Computed values

BaCaAg2P2 (space group P-3m1) | DFT (r2SCAN) | calculated electronic band gap 0.25 eV
SrCaPt<sub>3</sub>Zn (space group R3m), 10 GPa | hybrid DFT (HSE06) | calculated electronic band gap 0.00 eV
NaInBr4 (space group I-4) | WC | calculated electronic band gap 3.05 eV
PtPd<sub>3</sub> (space group R-3m) | HSE12s | calculated electronic band gap 0.00 eV
TaTiN<sub>2</sub> (space group Pmma), constrained to the TaMoN<sub>2</sub> lattice | mBEEF | calculated electronic band gap 0.00 eV
Hg<sub>2</sub>CuSbS<sub>4</sub> (space group I-42m) | DFT (r2SCAN) | calculated electronic band gap 0.56 eV
CaZn<sub>2</sub>Ge<sub>2</sub> (space group C2/m) | hybrid DFT (HSE06) | calculated electronic band gap 0.00 eV
SrPb<sub>5</sub>Se<sub>6</sub> (space group C2/m) | hybrid DFT (HSE06) | calculated electronic band gap 1.39 eV
LuNi<sub>4</sub>Sn (space group Cmmm) | LDA+U+SOC | calculated electronic band gap 0.00 eV
Sn2Se (space group Cmcm), at 2 GPa | DFT-LDA | calculated electronic band gap 0.00 eV
SrBi2O4 (space group C2/m) | rVV10 | calculated electronic band gap 2.30 eV
Y<sub>2</sub>CuO<sub>2</sub> (space group I4/mmm) | hybrid DFT (HSE06) | calculated electronic band gap 0.00 eV
Sn3C6Si (space group R3m) | hybrid DFT (HSE06) | calculated electronic band gap 0.00 eV
fluorine (space group R-3m) | RS-DDH | calculated electronic band gap 10.43 eV
GaAlN<sub>2</sub> (space group R3m), 4 GPa | DD-r2SCANH | calculated electronic band gap 4.79 eV
LaYPdZn (space group F-43m) | AM05 | calculated electronic band gap 0.00 eV